First-principles data

- amorphous InGaZnO4 of low density (5.24 g/cm³), H atom (neighbours Ga at 1.60 Å (which has 3 O), Zn at 1.90 Å (4 O); nearest O at 2.56 and 2.68 Å) at an O vacancy holding one H (charge +1; as H on metal; the missing O was bonded to 2 In, 1 Ga and 1 Zn; nearest metals Ga at 1.8 Å, Zn at 2.0 Å, In at 2.5 Å, In at 3.1 Å and In at 3.7 Å): r2SCAN (remark: such values missed their lab check, which had only other elements; a learned potential made the glass) ²H NMR quadrupolar coupling parameter C_Q 0.082 MHz, asymmetry parameter η of the electric field gradient tensor 0.03